Within RPBE, the Ti_Si substitutional defect at the (101) twin boundary in C54-type TiSi$_{2}$ (one antisite atom per 0.80 nm², with a the shortest axis and c the longest) (remark: not checked against measurements) is found to have a lowest segregation energy, referenced to a substitutional site in bulk TiSi$_{2}$ (negative values favour segregation) of -0.60 eV. Within DFT-r2SCAN, B substituting for Si at the coincidence interface of C54 TiSi2(001) with Si-terminated 3C-SiC(111) (substituting for Si 0.9 Å from the interface plane, one solute atom per 0.59 nm², matched at 3:7 surface cells, rotated by 10.7°, SiC strained by 1.6% and 1%, with a the shortest axis and c the longest) (remark: not checked against measurements; an idealized interface, with no sites tried inside the SiC) is found to have a solute binding energy relative to a substitutional site in bulk TiSi$_{2}$, negative if bound of -1.20 eV. Within DFT-r2SCAN, Si substituting for Ti at the coincidence interface of C54 TiSi2(001) with Ta-terminated WC-type TaN(0001) (substituting on the most open Ti site, one antisite atom per 1.38 nm², matched at 7:19 surface cells, rotated by 4.2°, TaN strained by -1.2% and -1.8%, with a the shortest axis and c the longest) (remark: not checked against measurements; an idealized interface, with no sites tried inside the TaN; the host has moments that may be an artifact) is found to have a solute binding energy relative to a substitutional site in bulk TiSi$_{2}$, negative if bound of -3.43 eV. C incorporated on the Si sublattice where C54-type TiSi$_{2}$(001) coherently joins O-terminated low-quartz SiO$_{2}$(0001) (substituting on the most open Si site, one solute atom per 0.59 nm², matched at 1:1 surface cells, rotated by 0.1°, SiO2 strained by -2.9% and -3.4%, with a the shortest axis and c the longest) was studied in DFT-r2SCAN (remark: not checked against measurements; an idealized interface, with no sites tried inside the SiO2; the solute relaxes over 1 Å off that site), where its solute binding energy relative to a substitutional site in bulk TiSi$_{2}$, negative if bound equals -1.42 eV. Si substituting for Ti at the metastable form of the coincidence interface of C54 TiSi2(001) with N-terminated TiN(111) (substituting for Ti 2.7 Å from the interface plane, one antisite atom per 1.38 nm², matched at 7:19 surface cells, rotated by 4.2°, TiN strained by -3.1% and -3.6%, with a the shortest axis and c the longest) was studied in DFT-r2SCAN (remark: not checked against measurements; an idealized interface, with no sites tried inside the TiN; the clean interface may be only metastable), where its solute binding energy relative to a substitutional site in bulk TiSi$_{2}$, negative if bound equals -1.87 eV. Within DFT-PBEsol, Si substituting for Ti at the coincidence interface of C54 TiSi2(001) with bcc Ta(110) (one antisite atom per 1.18 nm², matched at 6:15 surface cells, rotated by 10.7°, Ta strained by 1.6% and 0.2%, with a the shortest axis and c the longest) (remark: not checked against measurements; an idealized interface, with no sites tried inside the Ta) is found to have a lowest segregation energy, referenced to a substitutional site in bulk TiSi$_{2}$ (negative values favour segregation) of -3.10 eV. Within r2SCAN+rVV10, B substituting for Si at the coincidence interface of C54 TiSi2(001) with two sheets of graphene (substituting on the most compressed Si site, one solute atom per 0.59 nm², matched at 1:4 surface cells, rotated by 0.1°, graphene strained by -2.8% and -3.4%, with a the shortest axis and c the longest) (remark: not checked against measurements; an idealized interface, with no sites tried inside the graphene) is found to have a solute binding energy relative to a substitutional site in bulk TiSi$_{2}$, negative if bound of -0.41 eV. Ti substituting for Si at the coincidence interface of C54 TiSi2(001) with Ru(0001) (substituting on the most open Si site, one antisite atom per 0.79 nm², matched at 1:3 surface cells, rotated by 29.9°, Ru strained by 2% and 1.4%, with a the shortest axis and c the longest) was studied in DFT-r2SCAN (remark: not checked against measurements; an idealized interface, with no sites tried inside the Ru), where its solute binding energy relative to a substitutional site in bulk TiSi$_{2}$, negative if bound equals -0.23 eV. Within DFT-r2SCAN, Cl substituting for Si at the metastable form of the coincidence interface of C54 TiSi2(001) with N-terminated wurtzite AlN(000-1) (substituting for Si 1.2 Å from the interface plane, one solute atom per 0.79 nm², matched at 4:9 surface cells, rotated by 0.1°, AlN strained by 2.5% and 1.9%, with a the shortest axis and c the longest) (remark: not checked against measurements; an idealized interface, with no sites tried inside the AlN; the clean interface may be only metastable; the solute relaxes over 1 Å off that site) is found to have a solute binding energy relative to a substitutional site in bulk TiSi$_{2}$, negative if bound of -1.52 eV.